Calculations on Si2CSn (space group Fmm2, no. 42) (-3% isotropic strain within the (010) plane) with PET-OMAD-S (machine-learned potential) yield a volume of 17.7 Å³/atom.
Calculations on LiRuF6 (space group P312, no. 149) (+2.4% isotropic strain within the (0001) plane) with HSE06 yield a lowest optical phonon at the zone centre (negative if imaginary) of 105.1 cm⁻¹.
With LAK, we obtain for Sr3AsIBr2 (space group P4/mmm, no. 123) an electron effective mass of 0.38 m_e.
With r²SCAN, we obtain for ordered ZnS0.6Se0.2Te0.2 (space group R3m, no. 160) (+3% isotropic strain within the (10-10) plane) a lattice constant a of 3.921 Å, a lattice constant c of 49.93 Å, a density of 4.605 g/cm³, a mean distance to the nearest neighbour of 2.409 Å, a shortest distance from Se to its first shell of neighbours of 2.452 Å and a longest distance from Se to its first shell of neighbours of 2.504 Å.
Calculations on Co3NiSi4 (space group R3) with r²SCAN yield a density of states within about 0.2 eV of the Fermi level of 0.381 states/eV per atom.
With GAM, we obtain for BeHgZnTe3 (space group Imm2) a volume of 31.0 Å³/atom.
Calculations on CuSi (space group Immm, no. 71) (under 10 GPa pressure) with r²SCAN yield a lowest optical phonon at the zone centre (negative if imaginary) of 104.2 cm⁻¹.
With r²SCAN, we obtain for Au2SnInSb (space group P3m1, no. 156) a density of states within about 0.2 eV of the Fermi level of 0.434 states/eV per atom, a Drude plasma energy (mean over directions) of 7.549 eV, a Drude plasma energy (in the basal plane) of 7.515 eV, a Drude plasma energy (along c) of 7.616 eV, a resistivity times mean free path, ρλ (mean over directions) of 10.00 10⁻¹⁶ Ω m² and a resistivity times mean free path, ρλ (in the basal plane) of 10.24 10⁻¹⁶ Ω m².